Calculated properties

Calculations on rock-salt MgSe in Fm-3m with HSE06 yield a magnetic moment of 0.00 μB per atom.

With HSE06, we obtain for Li2Nb4O11 (lithium niobium oxide) in R3c, no. 161 a magnetic moment of 0.00 μB per atom.

Calculations on Ti4Ta2O13 (titanium tantalum oxide) in C2/c, no. 15 with r2SCANh yield a magnetic moment of 0.00 μB per atom.

Calculations on TlAlO2 (thallium aluminum oxide) in Ima2, no. 46 with r2SCAN+rVV10 yield a magnetic moment of 0.00 μB per atom.

With r²SCAN, we obtain for chalcopyrite CaGeN2 a magnetic moment of 0.00 μB per atom.

Calculations on Cu3HfO4 (copper hafnium oxide) in C2/m, no. 12 with r2SCAN+U yield a magnetic moment of 0.00 μB per atom.

With r²SCAN, we obtain for Ga2TeSeCl2 in P21, no. 4 a magnetic moment of 0.00 μB per atom.

With r2SCANh, we obtain for TaTiO3N in P212121, no. 19 a magnetic moment of 0.00 μB per atom.

With HSE06, we obtain for Zn3Al2As4 (zinc aluminum arsenide) in Amm2, no. 38 a magnetic moment of 0.00 μB per atom.

Calculations on Sr3Cd3Sb4 (strontium cadmium antimonide) in I-43d, no. 220 with r²SCAN yield a magnetic moment of 0.00 μB per atom.

Calculations on Mg4Pt7Ga6 intermetallic in Im-3m, no. 229 with r²SCAN yield a magnetic moment of 0.00 μB per atom.

Calculations on LiSiP3 in P-421m, no. 113 with HSE06 yield a magnetic moment of 0.00 μB per atom.

With r²SCAN, we obtain for Ti4GeB4N in P-6m2, no. 187 a magnetic moment of 0.00 μB per atom.

With r²SCAN, we obtain for Zn4Si (zinc silicide) in I4/m, no. 87 a magnetic moment of 0.00 μB per atom.

With r²SCAN, we obtain for TiFeCo4Ge2 in I41/amd a magnetic moment of 1.00 μB per atom.

Calculations on Cs3AgAl4O8 (cesium silver aluminum oxide) in P-1, no. 2 with r²SCAN yield a magnetic moment of 0.00 μB per atom.